diamond (C), magnesium substitutional, charge -1, spin 1/2, about C3v symmetry, nucleus: C with 3 C at 1.48 to 1.49 Å and 1 Mg at 1.88 Å, with the most spin by HSE => isotropic ¹³C hyperfine coupling constant 79.6 MHz, ¹³C anisotropic hyperfine parameter b (A∥ = a + 2b) 64.4 MHz, spin-up minus spin-down electron count in the atom's Voronoi cell 0.520 electrons, integrated s spin density inside the atomic PAW sphere 0.023 electrons, site-projected net spin of p character (PAW sphere) 0.348 electrons
4H-SiC (P63mc), vacancy–silicon defect pair (V_C–Si_C), 4H polytype, charge -1, spin 1/2, on the quasi-cubic site of C and the quasi-cubic site of C, about C1 symmetry, nucleus: C with 4 Si at 1.87 to 1.96 Å, 4.64 Å from the atom with the most spin, mean of 2 alike by HSE => isotropic ¹³C hyperfine coupling constant 55.2 MHz, ¹³C anisotropic hyperfine parameter b (A∥ = a + 2b) 4.66 MHz, spin-up minus spin-down electron count in the atom's Voronoi cell 0.062 electrons, integrated s spin density inside the atomic PAW sphere 0.008 electrons, site-projected net spin of p character (PAW sphere) 0.025 electrons